First-principles data

* V5Ge3 in No. 140: GGA-PBEsol K0 193 GPa
* BiSb3 in No. 160: r²SCAN K0 32 GPa
* Sr4CrTiV2O12 in No. 65: r2SCAN+U K0 185 GPa
* Y2Mo2O7 in I41/a: r2SCAN+U K0 195 GPa
* LiAgV2Te3 in No. 186: r²SCAN K0 57 GPa
* Mn2Au in No. 139: r²SCAN K0 112 GPa
* HfZr3Tl2C2 in No. 156: r²SCAN K0 128 GPa
* GaAsSe in No. 166: r2SCAN+rVV10 K0 30 GPa